[transition-state theory on HSE06-D3(BJ)//r2SCAN+rVV10] (111) surface of silicon with one F atop every top-layer Si atom, etch step (*Si)3Si• + COF2(g) → (*Si)3SiF + COF(g) (the dangling bond taking F from COF2), surface unit cell of 1.15 nm² (remark: this method missed its lab check on barriers; semilocal DFT tends to lower or remove radicals' barriers): log10 of the reaction rate per free site (s⁻¹) from the gas at 1 Torr and 25 °C = -18.1, log10 of the reaction rate per free site (s⁻¹) from the gas at 1 Torr and 250 °C = -8.9, log10 of the reaction rate per free site (s⁻¹) from the gas at 1 Torr and 600 °C = -3.8, log10 of the unimolecular rate constant in s⁻¹ at 25 °C, adsorbed state to transition state = -11.2, log10 of the unimolecular rate constant in s⁻¹ at 250 °C, adsorbed state to transition state = -0.7, log10 of the unimolecular rate constant in s⁻¹ at 600 °C, adsorbed state to transition state = 4.9
[transition-state theory on HSE06-D3(BJ)//r2SCAN+rVV10] hydroxylated α-cristobalite SiO2(101) with 4.9 single silanols per nm², etch step (*CH2)(*O)2SiF + H(g) → (*O)2SiHF + *CH2• (H• breaking the Si-C back bond, from the Si side; CH2 in place of one of the site's O neighbours), surface unit cell of 1.63 nm² (remark: this method missed its lab check on barriers; semilocal DFT tends to lower or remove radicals' barriers): log10 of the reaction rate per free site (s⁻¹) from the gas at 1 Torr and 25 °C = -12.4, log10 of the reaction rate per free site (s⁻¹) from the gas at 1 Torr and 250 °C = -5.1, log10 of the reaction rate per free site (s⁻¹) from the gas at 1 Torr and 600 °C = -1.3